DFT results

| crystal | system | method | remark | reacting C-O distance at the transition state (shorter of two) [Å] | reacting C-O distance at the transition state (longer of two) [Å] |
|---|---|---|---|---|---|
| bare (100) face of TiN | reaction [C6H9]* + RuO4 → [C6H9]O2RuO2* at a full inhibitor layer of 1-hexyne (bound by BuCCH → C6H9* + ½ H2; 5.6 per nm²), less one molecule per cell,, 1.78 nm² cell | r2SCAN+rVV10 | an unconfirmed saddle; its electronic state is in doubt; other bonds change too | 1.86 | 3.21 |